Simulation summary

vdW-DF gives the (11-20) facet of GeHg2Li4Mg (space group R3m) (9.1 Å thin film) a density of states within about 0.2 eV of the Fermi energy of 0.244 states/eV per atom. GGA-PBEsol gives GeO8Si2Ti (space group C2) an average volume per atom of 17 Å3/atom. GGA-PBE gives Ru2Y5 (space group C2/c) a density of states within about 0.4 eV of the Fermi energy of 0.799 states/eV per atom. PBE+D3(BJ) predicts that the (100) facet of Al4F3N3 (space group C2) (16.2 Å thin film) has an electron affinity χ of 3.1 eV. LDA predicts that a (10-10) film of GaAs (about 10 Å thick) has an E_vac − E_VBM of 5.1 eV. GGA-PBEsol gives the (11-20) facet of NiPt (space group P-6m2) (9.4 Å thin film) a work function of 5.1 eV. GGA-PBEsol gives CoNiSi8V2 (space group C2/m) an average volume per atom of 14 Å3/atom. GGA-PBEsol gives P_S in KPt2S3 (space group R-3m) (1 of 12 replaced) a substitution energy E_sub of 1.0 eV. GGA-PBEsol predicts that the (110) facet of MoNW (space group Imma) (7.4 Å thin film) has a density of states within about 0.2 eV of the Fermi energy of 0.592 states/eV per atom. RPBE gives the (110) facet of Al2CuRh (space group P4/mmm) (4.2 Å thin film) (remark: doubtful: it includes the strain energy of another functional's geometry) a surface energy γ of 1.4 J m-2. GGA-PBE predicts that neutral Va_Hf in a sheet of HfSSe (36-atom supercell, referenced to the pure elements) has a formation energy of 7.6 eV. HSE gives AuRbS (space group Cmcm) a calculated bandgap energy of 2.9 eV. GGA-PBE gives the (100) facet of CrSi2Ti (space group Imm2) (8.9 Å thin film) (remark: doubtful) a work function of 3.7 eV. r²SCAN gives a slab cut parallel to the (0001) plane of Sb (antimony) (around 7 angstroms thick, outermost antimony swapped out for bismuth) (remark: doubtful) a work function of 3.7 eV. GGA-PBEsol gives a sheet of SnScSbTe4 a formation energy of -0.5 eV/atom. GGA-PBEsol predicts that CsO2Rb (space group Imm2) has an average volume per atom of 23 Å3/atom. PET-MAD-S 1.6 (machine-learned potential) predicts that neutral Va_Ge (next to 2 Ge and 2 Si) in Ge3Si (space group Imm2) (32-atom host supercell, Ge-rich regime) has a formation energy of 3.1 eV. LDA predicts that a sheet of Mo3WSe8 has an electron affinity χ of 4.0 eV. MACE-MPA-0+D3(BJ) (machine-learned potential) gives O_N (site 4 of 6) in AlGaN2 (space group Cm) (1 of 18 replaced) a substitution energy E_sub of -2.0 eV. GGA-PBE gives the (11-20) facet of hcp ruthenium metal (space group P6_3/mmc) (8.2 Å thin film) a surface energy γ of 3.4 J m-2. r²SCAN+D3(BJ) gives the (10-10) facet of CuIrLu4Zn2 (space group R-3m) (6.9 Å thin film) (remark: doubtful: it includes the strain energy of another functional's geometry) a surface energy γ of 1.7 J m-2. r²SCAN+D4 predicts that a two-dimensional crystal of monoclinic indium monoselenide (3 layers thick) has an E_vac − E_VBM of 5.7 eV. SevenNet-0 (machine-learned potential) predicts that neutral Va_In (6-fold site) in inverse spinel cadmium indate (space group Imma) (28-atom supercell, referenced to the pure elements) has a formation energy of 7.8 eV. When In0.25Ga0.75As (alloy, F-43m) is measured, the band gap is 1.18 eV (film, strained on GaAs, optical measurement). r²SCAN gives luzonite-type As4Ga3In a calculated maximum gap around the Fermi energy of 0.561 eV and a calculated E_gap (HOMO-LUMO) of 0.561 eV. GGA-PBE gives Mn4Sb3As (space group P-6m2) a magnetic moment of 1.6 μ_B/atom. PET-OMAD-S (machine-learned potential) gives Al5AsSb4 (space group Cm) a formation energy of -0.2 eV/atom. CHGNet 0.3.0 (machine-learned potential) predicts that a sheet of HfSTe has an average two-dimensional elastic modulus E2D of 27.63 N/m. GFN1-xTB (tight binding) predicts that N_Ge in CGe3Si4 (space group P-43m) (1 of 12 replaced) has a density of states within about 0.4 eV of the Fermi energy of 0.139 states/eV per atom. r²SCAN+rVV10 predicts that a neutral S-on-Hf antisite (next to 3 Se and 3 Te) in Hf2SSe2Te (space group P3m1) (24-atom cell) has a density of states within about 0.4 eV of the Fermi energy of 0.116 states/eV per atom. GGA-PBEsol predicts that Co6PdPtSi8 (space group R3) (remark: doubtful: it includes the strain energy of another functional's geometry) has a formation energy of -0.6 eV/atom. WC predicts that a two-dimensional crystal of BiSbSe2Te (remark: doubtful) has an electron affinity χ of 4.9 eV. GGA-PBE gives a slab cut parallel to the (001) plane of HfSi (hafnium monosilicide) (around 8 angstroms thick, outermost hafnium swapped out for platinum) an average distance from each atom to its closest neighbor of 2.517 angstrom, a thickness between the outermost atoms of 6.876 angstrom and a dNN between a substituted site and the rest of the film of 2.371 angstrom.